First-principles data

In the lab, Cs2O (R-3m) shows a cohesive energy of 173 kcal/mol, or 2.501 eV per atom (atomization energy per formula unit) and a density of 4.65 g/cm³. r2SCAN+rVV10 predicts that anti-CdCl2-type dicesium oxide has a ΔE_hull of 0.0 meV per atom, a cohesive energy of 2.66 eV per atom and a crystal density of 4.89 g/cm³.
r2SCAN+rVV10 predicts that Tl3TeCl7 in Cm has an in-plane electron mass of 0.37 m_e, an electron density-of-states effective mass of 0.72 m_e, an effective density of states in the conduction band at room temperature of 1.5e+19 cm^-3, a CB1–CB2 separation of 0.59 eV, a mh* of 1.4 m_e and an intralayer hole effective mass of 1.0 m_e.